Simulation summary

MACE-MPA-0 (machine-learned potential) gives CuGdOSe (P4/nmm, tetragonal) (+2.25% strain along the [100] axis, no transverse cell relaxation) a strain energy of 3.927 meV atom⁻¹ and an applied uniaxial stress (σ > 0 for tension) of 3.167 GPa.
r2SCAN meta-GGA gives Hf4Au4InGa3 (P-43m) (at 1 GPa) an average volume per atom of 20 A^3/atom.
GGA-PBEsol predicts that Zn$_2$PdTa (P4/mmm, tetragonal) has an average volume per atom of 15 A^3/atom.
r2SCAN meta-GGA predicts that NbAl (C2/m) has an average volume per atom of 17 A^3/atom.
TM gives cesium hexafluoroosmate(V) (CsOsF$_6$) (R-3m, rhombohedral) an average volume per atom of 18 A^3/atom.
mBEEF predicts that CdBe3SeTe3 (Amm2) has a ΔH$_f$ of -0.5 eV per atom.
MN15-L gives MgCdZn2TeSe3 (Cm) a theoretical E$_g$^dir of 1.890 eV.
PET-OMAD-S (machine-learned potential) predicts that As1 Br2 Cd3 Cl1 (Pm, monoclinic) has a frequency of the lowest Γ-point optical mode (negative values denote imaginary frequencies) of 23.78 cm-1.